{"compound": "cubic LuRu", "space_group": "#221", "system": "no grain boundaries, completely diffuse surface scattering, orientation average", "method": "PBEsol + a Boltzmann size-effect model", "remark": "not checked against measurements; its bulk resistivity comes from a calculation that missed its lab check", "resistivity at 295 K for a film thickness of 5 nm [micro-ohm cm]": 16.3, "resistivity at 295 K for a film thickness of 10 nm [micro-ohm cm]": 12.7, "resistivity at 295 K for a film thickness of 20 nm [micro-ohm cm]": 10.9, "resistivity at 295 K for a film thickness of 50 nm [micro-ohm cm]": 9.78}
{"compound": "B2 RuGa", "space_group": "Pm-3m", "system": "averaged over orientations, single crystal with fully diffuse surfaces", "method": "PBEsol + a Boltzmann size-effect model", "remark": "not checked against measurements; its bulk resistivity comes from a calculation that missed its lab check", "resistivity at 295 K for a film thickness of 5 nm [micro-ohm cm]": 16.5, "resistivity at 295 K for a film thickness of 10 nm [micro-ohm cm]": 13.6, "resistivity at 295 K for a film thickness of 20 nm [micro-ohm cm]": 12.1, "resistivity at 295 K for a film thickness of 50 nm [micro-ohm cm]": 11.3}
{"compound": "Heusler Au2ScAl", "system": "no grain boundaries, completely diffuse surface scattering, orientation average", "method": "PBEsol + a Boltzmann size-effect model", "remark": "not checked against measurements; its bulk resistivity comes from a calculation that missed its lab check; the phonons aren't converged; the lattice has imaginary phonons at 295 K in one or more functionals", "resistivity at 295 K for a film thickness of 5 nm [micro-ohm cm]": 49.8, "resistivity at 295 K for a film thickness of 10 nm [micro-ohm cm]": 44.2, "resistivity at 295 K for a film thickness of 20 nm [micro-ohm cm]": 41.5, "resistivity at 295 K for a film thickness of 50 nm [micro-ohm cm]": 40.1}
{"compound": "CrB-type YSi", "space_group": "Cmcm", "system": "(110) top surface, current along [001], single crystal with fully diffuse surfaces", "method": "r2SCAN + a Boltzmann size-effect model", "remark": "not checked against measurements; its bulk resistivity comes from a calculation that missed its lab check", "resistivity at 295 K for a film thickness of 5 nm [micro-ohm cm]": 15.4, "resistivity at 295 K for a film thickness of 10 nm [micro-ohm cm]": 13.5, "resistivity at 295 K for a film thickness of 20 nm [micro-ohm cm]": 12.5}
{"compound": "L21 Ni2HfAl", "system": "(110) surface orientation, [1-10] transport direction, no grain boundaries, purely diffuse surface scattering", "method": "r2SCAN + a Boltzmann size-effect model", "remark": "not checked against measurements; its bulk resistivity comes from a calculation that missed its lab check", "resistivity at 295 K for a film thickness of 5 nm [micro-ohm cm]": 54.3, "resistivity at 295 K for a film thickness of 10 nm [micro-ohm cm]": 45.8, "resistivity at 295 K for a film thickness of 20 nm [micro-ohm cm]": 41.9}
{"compound": "cubic Cd3In", "space_group": "#221", "system": "(111) surface orientation, [10-1] transport direction, no grain boundaries, purely diffuse surface scattering", "method": "PBEsol + a Boltzmann size-effect model", "remark": "not checked against measurements; its bulk resistivity comes from a calculation that missed its lab check; the lattice has imaginary phonons at 295 K in one or more functionals", "resistivity at 295 K for a film thickness of 5 nm [micro-ohm cm]": 15.1, "resistivity at 295 K for a film thickness of 10 nm [micro-ohm cm]": 11.6, "resistivity at 295 K for a film thickness of 20 nm [micro-ohm cm]": 9.68}
{"compound": "tetragonal SrCu2Si2", "space_group": "#139", "system": "(110) surface orientation, [1-11] transport direction, no grain boundaries, purely diffuse surface scattering", "method": "r2SCAN + a Boltzmann size-effect model", "remark": "not checked against measurements; its bulk resistivity comes from a calculation that missed its lab check", "resistivity at 295 K for a film thickness of 5 nm [micro-ohm cm]": 17.9, "resistivity at 295 K for a film thickness of 10 nm [micro-ohm cm]": 13.4, "resistivity at 295 K for a film thickness of 20 nm [micro-ohm cm]": 11.0}
{"compound": "hexagonal SrPd5", "space_group": "#191", "system": "(0001) surface orientation, [11-20] transport direction, no grain boundaries, purely diffuse surface scattering", "method": "r2SCAN + a Boltzmann size-effect model", "remark": "not checked against measurements; its bulk resistivity comes from a calculation that missed its lab check", "resistivity at 295 K for a film thickness of 5 nm [micro-ohm cm]": 28.0, "resistivity at 295 K for a film thickness of 10 nm [micro-ohm cm]": 25.2, "resistivity at 295 K for a film thickness of 20 nm [micro-ohm cm]": 23.6}